- bixbyite In2O3 in No. 206, (Mg_In + V_In) complex, charge 0, spin 1, on the In site with 6 O at a mean 2.18 Å and the In site with 6 O at a mean 2.19 Å, about C1 symmetry, nucleus: In with 5 O at 2.08 to 2.18 Å, 3.62 Å from the atom with the most spin: HSE (remark: the isotropic part lacks core polarization) ¹¹⁵In isotropic hyperfine constant -8.32 MHz, ¹¹⁵In dipolar hyperfine coupling T (A∥ = A_iso + 2T) 0.77 MHz
- monoclinic InGaZnO4 in No. 10, point defect N_i, Ga and Zn ordered in rows, charge +2, spin 1/2, about Cs symmetry, nucleus: In with 6 O at 2.11 to 2.23 Å, 4.46 Å from the atom with the most spin, mean of 2 alike: HSE (remark: the isotropic part lacks core polarization) ¹¹⁵In isotropic hyperfine constant 4.05 MHz, ¹¹⁵In dipolar hyperfine coupling T (A∥ = A_iso + 2T) 0.50 MHz